First-principles data

Li3VS3Se (R3m) was studied in HSE06 hybrid DFT, where its formation energy equals -1.2 eV/atom. Hf2 N6 Ta1 Ti3 (R32) was studied in r²SCAN-L (remark: doubtful: it includes the strain energy of another functional's geometry), where its formation energy equals -1.7 eV/atom. Al5 As2 Bi1 Se3 (Pmm2) was studied in PBEsol+D3(BJ), where its formation energy equals -0.4 eV/atom. Within DFT-LDA, Hf1 N2 Sc2 (Immm) is found to have a formation energy of -1.9 eV/atom. B1 Hf1 Rh3 (Pm-3m) was studied in mBEEF, where its formation energy equals -0.8 eV/atom. Within r2SCAN meta-GGA, RuCuAl4 (R-3m) is found to have a formation energy of -0.3 eV/atom. Cd1 Hf1 Mg5 O8 (Immm) was studied in MACE-MPA-0 (machine-learned potential), where its formation energy equals -2.7 eV/atom. Within r2SCAN meta-GGA, ordered Cs2CaTe1.5S0.5 (Cm) is found to have a formation energy of -1.5 eV/atom. Cd1 Cl3 F1 K1 Rb1 (Imm2) was studied in DFT (PBEsol), where its formation energy equals -1.9 eV/atom. Within r²SCAN+SOC, In2 Mg1 S1 Se1 Te2 (P1) is found to have a formation energy of -0.8 eV/atom. Within PBEsol+D3(BJ), Ga2 In1 P1 Sb2 (P3m1) (remark: doubtful: it includes the strain energy of another functional's geometry) is found to have a formation energy of 0.0 eV/atom. Within r²SCAN+rVV10, Ge1 Na2 Pb1 Se2 Te2 (Fmm2) is found to have a formation energy of -0.7 eV/atom. Within rVV10, F1 Ru1 Te1 (P3m1) is found to have a formation energy of -0.6 eV/atom. Within PET-OMat-S (machine-learned potential), HfVC (Fmmm) is found to have a formation energy of -0.1 eV/atom. Within rVV10, As1 Ge1 V6 (Pm-3) (remark: doubtful: it includes the strain energy of another functional's geometry) is found to have a formation energy of -0.3 eV/atom. Within r²SCAN+rVV10, Al2 Ba1 Po4 (I422) is found to have a formation energy of -0.8 eV/atom.